Computed values

According to RPBE//rev-vdW-DF2, the elementary step Ta(CH3)3Cl2* → Ta(CH3)2Cl2* + CH3* over the Si termination of TaSi2(10-12) in the presence of preadsorbed tantalum (17.7 atoms/nm²) (cell cross-section 1.53 nm^2) (remark: the layer has a lower arrangement that the search missed; the surface itself rearranges; the saddle is mainly another motion than the bond's breaking) has an Ea,app (from the gas-phase reactant) of -2.98 eV and a coverage-induced shift of the transition-state energy from its clean-surface value, both relative to the gas phase of -4.17 eV.